Diffusion of interstitial lithium in tantalum aluminum carbide Ta2AlC (P63/mmc) was studied in r²SCAN (remark: not checked against measurements), where its migration barrier within the (001) plane equals 0.64 eV, its upper bound on the migration barrier for three-dimensional diffusion equals 5.26 eV and its dissolution energy of Li at the rate-limiting saddle point (reference: bulk lithium) equals 2.23 eV.
the activated complex through which Nb(C2H5)F4 and Zn(C2H5)2 exchange ligands in the gas phase to form Nb(C2H5)2F3 and Zn(C2H5)F (singlet-state reaction) was studied in ωB97X-D3(BJ), where its r_Zn–F (forming bond) equals 2.20 Å and its Mayer bond order of the developing zinc–fluorine bond equals 0.17.